Calculated properties

We ran r2SCAN+rVV10 on a two-dimensional crystal of Janus PtSSe [P3m1] (number of layers: 2) (remark: doubtful) and found that its ionisation energy is 4.85 eV.
We ran PBEsol on PbCdSSe(11-20) surface [R3m] (d_slab = 4.1 Å) and found that its ionisation energy is 5.12 eV.
We ran PBE0@PBE on w-boron nitride(10-10) surface (d_slab = 13.3 Å) and found that its ionisation energy is 7.69 eV.
We ran RPBE on a film with its surfaces parallel to the (110) planes of aluminium antimonide (≈9-Å-thick layer) and found that its ionisation energy is 4.60 eV.
Experimentally, ZnSe (F-43m) has an ionisation energy of 6.7 eV (approximate). We ran PBEsol on hexagonal zinc(II) selenide(10-10) surface (d_slab = 6.9 Å) and found that its ionisation energy is 5.68 eV.
We ran PBE+D2 on a two-dimensional crystal of MoSTe [Cm] (number of layers: 1) and found that its ionisation energy is 5.08 eV.
When ordered GeS0.2Se0.4Te0.4(010) surface [Cm] (d_slab = 8.0 Å) is calculated with revTPSS, the ionisation energy is 4.74 eV.
When TiGeO4(010) surface [Cmmm] (d_slab = 12.9 Å) is calculated with RPBE, the ionisation energy is 7.62 eV.
We ran r2SCAN+rVV10 on Ga replacing Bi (Ga(Bi)) (site 2 of 2) in a sheet of Bi2ScSbTe6 (1 in every 4 substituted) (remark: doubtful) and found that its ionisation energy is 5.33 eV.
When the (001) surface of GeSi3 [C2/m] (20.0 Å film, hydrogen-capped) is calculated with HSE06@PBE, the ionisation energy is 4.93 eV.
When the (100) surface of Cu2GaBS4 [I-4] (10.2 Å film) is calculated with PBE+D3(BJ), the ionisation energy is 5.44 eV.
When AlIn2P2As(11-20) surface [P3m1] (d_slab = 8.3 Å) is calculated with LDA, the ionisation energy is 5.44 eV.
When Al2NP(11-20) surface [P3m1] (d_slab = 6.9 Å) is calculated with vdW-DF-C09, the ionisation energy is 5.17 eV.
We ran HSEsol on SnPb4Se3Te2(11-20) surface [R3m] (d_slab = 8.9 Å) and found that its ionisation energy is 5.09 eV.
We ran r2SCAN on Y2Si3N4O3 melilite(100) surface (d_slab = 7.6 Å) and found that its ionisation energy is 4.54 eV.
When a film with its surfaces parallel to the (110) planes of cadmium(II) telluride (ca. 9 Å thick, outermost tellurium exchanged for selenium) is calculated with PBEsol, the ionisation energy is 5.49 eV.
When ZnGePAs(11-20) surface [R3m] (d_slab = 7.8 Å) is calculated with LDA, the ionisation energy is 5.26 eV.
We ran LDA on a two-dimensional crystal of hafnium dioxide [P-3m1] (number of layers: 1) and found that its ionisation energy is 8.23 eV.
We ran LDA on ordered K0.6Na0.4Cl(010) surface [Immm] (d_slab = 6.1 Å) and found that its ionisation energy is 6.56 eV.
When the (10-10) surface of 2H-SiC [P63mc] (5.3 Å film, hydrogen-capped) is calculated with LDA, the ionisation energy is 5.24 eV.
When ordered AlAs0.75Sb0.25(010) surface [Cm] (d_slab = 4.1 Å) is calculated with PBE, the ionisation energy is 5.48 eV.
When BSbO4(110) surface [I41/amd] (d_slab = 6.7 Å) is calculated with PBEsol, the ionisation energy is 8.06 eV.
We ran HSE06 on the (001) surface of TiGe2O6 [C2/c] (5.2 Å film) (remark: doubtful: the result may have an error that comes from the set-up or the analysis) and found that its ionisation energy is 8.78 eV.
We ran LDA on the (11-20) surface of Sn4GeSeTe4 [R3m] (8.8 Å film) and found that its ionisation energy is 4.94 eV.